DFT results

According to PBEsol, Hf4ZnGaO2 [P-6m2, no. 187] has a bulk modulus B of 153 GPa. At the SevenNet-l3i5 (machine-learned potential) level, PdAlO2 [P63/mmc] shows a bulk modulus B of 143 GPa. At the PBEsol level, Sr2PdSe [R-3m, no. 166] shows a bulk modulus B of 42 GPa. At the HSE06 level, Zn3CdSTe3 [Cm] shows a bulk modulus B of 50 GPa. At the PET-OMAD-S (machine-learned potential) level, Cu2ZnAsS4 [I-42m, no. 121] shows a bulk modulus B of 78 GPa. At the vdW-DF2 level, ordered In0.5Ga0.5Ni [P4/mmm, no. 123] shows a bulk modulus B of 86 GPa. According to PBEsol, ordered InP0.4As0.6 [C2, no. 5] has a bulk modulus B of 60 GPa. At the r²SCAN level, Ag3NbS2Te2 [C2, no. 5] shows a bulk modulus B of 45 GPa. At the Stillinger-Weber (force field) level, ordered Hg0.6Zn0.4S [Imm2, no. 44] shows a bulk modulus B of 73 GPa. At the HSE06 level, In2Al2NSb3 [P-4m2, no. 115] shows a bulk modulus B of 63 GPa. At the rVV10 level, ordered WReS3.5Se0.5 [P3m1, no. 156] shows a bulk modulus B of 49 GPa. At the PET-OMat-S (machine-learned potential) level, B2NP [R3m] shows a bulk modulus B of 215 GPa. According to PET-OMAD-S (machine-learned potential), NaBC [P-6m2, no. 187] has a bulk modulus B of 193 GPa. At the PET-OMAD-S (machine-learned potential) level, ordered GaP0.4As0.4Sb0.2 [Imm2, no. 44] shows a bulk modulus B of 66 GPa. At the PBEsol level, MoRu4Al3 [P4/mmm, no. 123] shows a bulk modulus B of 245 GPa. At the HSE06 level, CdAgPt2In2 [P-4m2, no. 115] shows a bulk modulus B of 96 GPa. According to PET-MAD-S 1.6 (machine-learned potential), TaGeSe2 [P-6m2, no. 187] has a bulk modulus B of 64 GPa. At the PBEsol level, Sc2MoAl3 [R-3m] shows a bulk modulus B of 111 GPa. At the PET-OMAD-S (machine-learned potential) level, La3LuS4TeSe [P1, no. 1] shows a bulk modulus B of 41 GPa. At the HSE06 level, ZrNbAs [I4/mmm] shows a bulk modulus B of 166 GPa. According to PBEsol, Cd2Zr3O8 [C2/m, no. 12] has a bulk modulus B of 121 GPa. According to PET-OMat-S (machine-learned potential), TaTi2CN2 [Cm, no. 8] has a bulk modulus B of 254 GPa. At the PBEsol level, β-cristobalite silica [I-42d, no. 122] shows a bulk modulus B of 22 GPa. Measurements on SiO2 (amorphous, fused quartz) find a bulk modulus of 36.9 GPa (293 K). According to r²SCAN, IrRh [R-3m, no. 166] has a bulk modulus B of 332 GPa.